Computed values

Cu$_3$Pt in No. 221
functional: optB86b-vdW
density of states within about 0.4 eV of the Fermi energy: 0.499 states/eV per atom

SnWS3Se in C2/m
functional: r2SCAN+D3(BJ)
V/N: 21.7 Å^3/atom

TlSnCl3 in R3c, Bi substituting for Sn, 1 in 6
functional: optPBE-vdW
remark: doubtful: the moment doesn't fit the electron count, so bands are partly filled on this k-mesh
total magnetic moment per cell: 0.779 Bohr magnetons
maximum spin magnetic moment on a single atom: 0.247 Bohr magnetons

PtCu4Ni2 in P-1
functional: PET-OMat-S (machine-learned potential)
incompressibility: 173 GPa

Y3AlO6 in Cmc21, Co substituting for Al, 1 in 4
functional: r2SCAN+rVV10
total magnetic moment per cell: 4 Bohr magnetons
maximum spin magnetic moment on a single atom: 2.716 Bohr magnetons

HgZnS2 in Pmn21, (100) surface, 9.8 Å film
functional: GGA-PBEsol
ionization potential (IP): 5.79 eV

GePRu$_2$Sr in No. 107
functional: GGA-PBEsol
density of states within about 0.4 eV of the Fermi energy: 0.460 states/eV per atom

Co3Sn4 in R-3m
functional: r2SCAN+rVV10
V/N: 17.7 Å^3/atom

MgLa2Zn3In4 in C222, Cd substituting for In (site 2 of 3), 1 in 12
functional: r²SCAN
ΔE$_{sub}$: 0.27 eV

ordered ZnS$_{0.5}$Te$_{0.5}$ in No. 160
functional: r²SCAN
formation energy per atom: -0.69 eV/atom

CaCuRuSi$_2$ in No. 119, (100) surface, thickness t = 8.0 Å
functional: PET-MAD-S 1.6 (machine-learned potential)
specific surface energy: 1.52 J m-2

Ca$_2$Pd$_6$Sb$_3$ in No. 189
functional: GGA-PBEsol
incompressibility: 90 GPa

Nb$_2$S$_7$Se$_3$Sn$_3$ in No. 8
functional: r2SCAN+D3(BJ)
formation energy per atom: -0.73 eV/atom

T′-lanthanum cuprate in No. 139
functional: optB88-vdW
density of states within about 0.4 eV of the Fermi energy: 0.352 states/eV per atom

Sr2CoCuP2 in P-6m2, neutral Sr vacancy, 24-atom cell
functional: HSE
remark: doubtful
total magnetic moment per cell: 7 Bohr magnetons

CoCu$_6$Ni$_3$Pt$_2$ in No. 8
functional: GGA-PBEsol
magnetization M: 0.20 μB/atom

AuPd$_4$Pt$_3$ in No. 12
functional: r²SCAN
density of states within about 0.4 eV of the Fermi energy: 1.442 states/eV per atom

AsMgPd$_2$ in No. 62
functional: GGA-PBEsol
incompressibility: 120 GPa

CN, (010) film, approximately 11 Å thick, with Si on the outermost C sites
functional: HISS
remark: doubtful: this k-mesh is coarse for a metal
vacuum work function: 5.64 eV

ordered Sc$_{3.5}$Ga$_{1.5}$N in No. 65, neutral Ga vacancy (next to 2 Ga and 10 Sc), supercell size: 24 atoms
functional: OFR2
density of states within about 0.4 eV of the Fermi energy: 0.601 states/eV per atom

tetragonal silver indium diselenide, Re replacing Ag, 1 of 10 replaced
functional: GGA-PBEsol
remark: doubtful
total magnetic moment per cell: 0.193 Bohr magnetons
maximum spin magnetic moment on a single atom: 0.065 Bohr magnetons

CuS$_2$Y in No. 19, (001) surface, thickness t = 18.5 Å
functional: HSE
ionization potential (IP): 6.22 eV

Cu$_6$LuO$_8$ in No. 225
functional: r2SCAN-L
density of states within about 0.4 eV of the Fermi energy: 0.448 states/eV per atom

TaSi$_2$ (tantalum disilicide) in No. 153, Mn replacing Ta, 1 of 9 replaced
functional: r2SCAN+rVV10
ΔE$_{sub}$: 1.65 eV